Within ωB97M-V//r2SCAN+rVV10, the reaction Ru(tmm)(CO)3 → Ru(tmm)(CO)2* + CO (Ru(tmm)(CO)3 = tricarbonyl(trimethylenemethane)ruthenium) at a full inhibitor layer of trimethoxy(propyl)silane (bound by Si(nPr)(OMe)3 + H* → SiC5H13O2* + CH4O; 2.8 per nm²), less one molecule per cell, on amorphous SiO2 with 4.1 OH/nm² (simulation cell cross-section 1.45 nm²) (remark: not checked against measurements; one patch of a glass that a learned potential made; the slab has a lower form) is found to have a ΔE, separated reactants → adsorbed products of 0.38 eV.

Within r2SCAN with semicore states, InGaZnO4 quenched into the amorphous state at 3 K ps⁻¹ (no defects introduced) (remark: such values missed their lab check, which had only other elements; a learned potential made the glass) is found to have an average absolute indium-115 quadrupole coupling constant C_Q (mean of 7 quenched samples) of 225 MHz, a mean absolute ¹¹⁵In quadrupolar coupling constant C_Q (minimum of 7 quenched samples) of 196 MHz, a largest site-averaged ¹¹⁵In C_Q magnitude among 7 quenched models of 247 MHz and a scatter (1σ) of the mean size of the quadrupole coupling C_Q of ¹¹⁵In (over 7 quenched samples) of 15 MHz.